Calculated properties

GGA-PBE gives an isolated sheet of SnGeTe₂Se₂ a density of states within about 0.4 eV of the Fermi energy of 0.450 states/eV per atom.
WC predicts that a neutral vacancy on the rhodium sublattice in RhPt in R3̄m, no. 166 (32-atom cell) has a density of states within about 0.4 eV of the Fermi energy of 1.551 states/eV per atom.
optB88-vdW predicts that CoNi₂Al₃ in P3̄m1, no. 164 has a density of states within about 0.4 eV of the Fermi energy of 0.584 states/eV per atom.
GGA-PBEsol gives Sc substituting for Ta in TiTaC in Imma (6.25% Sc) a density of states within about 0.4 eV of the Fermi energy of 0.625 states/eV per atom.
r2SCAN+D3(BJ) predicts that an indium substitutional on silver (next to 9 Ag and 3 Al) in Ag₄Al in R3̄m, no. 166 (6.25% In) has a density of states within about 0.4 eV of the Fermi energy of 0.280 states/eV per atom.
r²SCAN gives WN in P6₃/mmc, no. 194 a density of states within about 0.4 eV of the Fermi energy of 0.311 states/eV per atom.
revPBE predicts that Hg₂AsI in R3m, no. 160 has a density of states within about 0.4 eV of the Fermi energy of 0.086 states/eV per atom.
RPBE gives IrPt3Si4 in Pm a density of states within about 0.4 eV of the Fermi energy of 0.229 states/eV per atom.